Calculated properties

- O vacancy near the o-Hf₀.₅Zr₀.₅O₂(100)/a-SiO₂ interface, 1.8 Å into the orthorhombic Hf0.5Zr0.5O2 from interface 1: TASK (remark: one site in one model; one charge is only metastable; the defect moves or rebonds away from this site; the same calculation in HSE06 missed its lab check) thermodynamic transition level (+2/+1) with respect to the valence band maximum of orthorhombic Hf₀.₅Zr₀.₅O₂ 5.52 eV
- O interstitial near the o-Hf₀.₅Zr₀.₅O₂(100)/a-Al₂O₃ interface, 0.6 Å into the orthorhombic Hf0.5Zr0.5O2 from interface 1, bonded to 1 Hf + 1 O + 1 Zr at charge 0, bonded to 2 Al + 1 Hf + 1 Zr at charge -2: TASK (remark: one site in one model; the defect moves or rebonds away from this site; its depth differs with its charge; the same calculation in HSE06 missed its lab check) thermodynamic transition level (0/-2) with respect to the valence band maximum of orthorhombic Hf₀.₅Zr₀.₅O₂ 1.58 eV